CdNiCrO4 (space group Imma) was studied in r2SCAN+U, where its mean atomic volume equals 11.3 A^3/atom. CMn2 (space group P-3m1, No. 164) was studied in DFT-r2SCAN, where its mass per unit volume equals 6.49 g/cc, its energy relative to competing phases equals 74 meV atom⁻¹, its E_coh per atom equals 4.69 eV atom⁻¹ and its density of states at the Fermi level equals 0.62 per eV per atom. half-Heusler AlLiSi was studied in DFT-HSE06, where its magnetic moment equals 0.00 Bohr magnetons per atom. Within PBEsol+DMFT at 600 K, paramagnetic, Mg7Ni2O10 (space group P4/mmm, No. 123) (double counting: following, kelvin: 600) is found to have a paramagnetic DMFT band gap of 0.0 eV, a m*/m_band (DMFT) of 3.0, a γ_DMFT per f.u. of 57.3 mJ/(mol K²), a DMFT long-time local moment along one axis in the paramagnetic state, maximum over sites of 1.2 μB and a maximum instantaneous local moment along a single axis (DMFT) of 1.66 μB. Within DFT-r2SCAN, B4Be2V5 (space group Immm, No. 71) is found to have a maximum local magnetic moment of 0.74 μB, a magnetisation μ0M of 0.00 T, a Fermi-level spin polarization magnitude of 0.0 % and a min(E_non-FM) − EFM of -9 meV per magnetic atom. F3Mo (space group P-62c, No. 190) was studied in DFT-r2SCAN, where its maximum local magnetic moment equals 1.45 μB, its magnetisation μ0M equals 0.00 T and its min(E_non-FM) − EFM equals -145 meV per magnetic atom. Experimentally, F3Mo (rhombohedral VF3 type, R-3c) has an ordered moment of 3 μB (for Mo, approximate, neutron diffraction). AsOsPo (space group P21/c, No. 14) was studied in DFT-r2SCAN, where its calculated bandgap energy equals 0.80 eV. Ga8NiSc2 (space group P4/mmm, No. 123) was studied in DFT-r2SCAN, where its mean atomic volume equals 16.3 A^3/atom. CaF7Ir (space group C2/m, No. 12) was studied in DFT-PBE, where its magnetic moment equals 0.00 Bohr magnetons per atom. Within DFT-PBE, CuLuSn (space group F-43m, No. 216) (no spin) is found to have a calculated bandgap energy of 0.00 eV. Rb3Pt2Sc3S10 (space group C2/m) was studied in r2SCAN+rVV10, where its mean atomic volume equals 24.8 A^3/atom. Within r2SCAN+rVV10, Nb2PdSe6 (space group C2/m, No. 12) is found to have a mass per unit volume of 6.36 g/cc, an energy relative to competing phases of -6 meV atom⁻¹, an E_coh per atom of 4.61 eV atom⁻¹ and a density of states at the Fermi level of 0.17 per eV per atom.